Simulation summary

W(110) with 0.9 F per nm² on its terrace, etch step *W + *F → WF(g) (the W is an adatom, and takes F from the terrace), 1.13 nm² cell by RPBE//r²SCAN+rVV10 (remark: not checked against measurements; a structure isn't fully relaxed) → reaction energy (to the adsorbed products, before desorption) 0.02 eV
surface step Co(CH2CHCH2)(ads) → Co(ads) + CH2CHCH2(ads) on CoSi2(111) with Si termination by rev-vdW-DF2 (remark: this method puts whole depositions too far uphill) → reaction energy (each species adsorbed separately) 0.55 eV
otherwise clean silicon (001)-(2×1) surface, reaction GeH3* → GeH2* + H* (decomposition of an adsorbed fragment; the group's H moves to a surface Si atom that is three or more bonds from its site, and its Ge atom bonds to a surface Si atom that is two bonds from its site) at the two atoms of one dimer (Si-GeH3 and Ge-H), A = 2.36 nm² per surface cell by RPBE//r²SCAN+rVV10 (remark: not checked against measurements; a bare dimer is flat rather than buckled in some state) → reaction energy (to the product, at the best site found) -0.85 eV
β-Si3N4(0001) with 6.0 NH2 and 6.0 NH per nm², etch step (*N)SiF3 + NH3(g) → *NH + SiF3(NH2)(g) (NH3 breaking the last Si-N back bond; once the site has reacted with 2 HF), 1.50 nm² cell by ωB97M-V//r²SCAN+rVV10 (remark: not checked against measurements; the by-product is still bonded) → reaction energy (from the separated reactants to the adsorbed products, before desorption) -0.14 eV, desorption energy of the gaseous product 0.39 eV
clean MgO(100) surface, ligand transfer O* + SOCl2 → O-SOCl* + Cl*, which hands Cl to a top Mg atom (originally bonded to 5 O), surface area of 1.41 nm² per cell by HSE06-D3(BJ)//r²SCAN+rVV10 (remark: not checked against measurements; the ligand ends on another atom) → reaction energy (from the separated reactants to the product) -1.40 eV
the reaction SiH4* → SiH3* + H* on Mo(110) precovered with 8.9 Cl per nm², 1.12 nm² cell by optB88-vdW//rev-vdW-DF2 (remark: not checked against measurements; an adsorbed state may be short-lived; it may split as it lands; the layer rearranges into a higher form than its reference, and a lower one may exist) → reaction energy (each species adsorbed separately) 0.44 eV
OC(O)CC(O)CFO* dissociation to OC(O)CC(O)CO* + F* at the (111) surface of copper by optB88-vdW//rev-vdW-DF2 (remark: not checked against measurements) → reaction energy (each species adsorbed separately) 0.53 eV
SiOCH, modeled as methylated amorphous SiO2 with 2.8 Si-CH3 and 1.4 OH per nm², reaction Si(nBu)(OH)3 → C4H11O3Si* + H* (by O-H scission, opening one of the surface's Si-O bonds; Si(nBu)(OH)3 = butyltrihydroxysilane), A = 1.45 nm² per cell by optB88-vdW//r²SCAN+rVV10 (remark: not checked against measurements; one patch of a glass that a learned potential made; the slab may have a lower form) → reaction energy (from the separated reactants to the adsorbed products) -1.55 eV
the reaction Ti(C2H5)(CH3)Cl2* + H* → Ti(CH3)Cl2* + C2H6* on Al-terminated γ-TiAl(110) by optB88-vdW//rev-vdW-DF2 (remark: this method puts whole depositions too far uphill) → reaction energy (each species adsorbed separately) 0.16 eV
reaction Ir(EtCp)* → Ir(cyclo[C(CHCH3)CHCHCHCH])* + H* on Si-terminated IrSi(011) (axes b < a < c) by RPBE//rev-vdW-DF2 (remark: this method puts whole depositions too far uphill) → reaction energy (each species adsorbed separately) 0.20 eV
the reaction SiClI2* → SiClI* + I* on Si-terminated tetragonal MoSi2(112) by optB88-vdW//rev-vdW-DF2 (remark: not checked against measurements) → reaction energy (each species adsorbed separately) -0.48 eV
the reaction RuH(PF3)2* → Ru(PF3)2* + H* on Ru/Si-terminated CsCl-type RuSi(110) by optB88-vdW//rev-vdW-DF2 (remark: this method puts whole depositions too far uphill) → reaction energy (each species adsorbed separately) 0.25 eV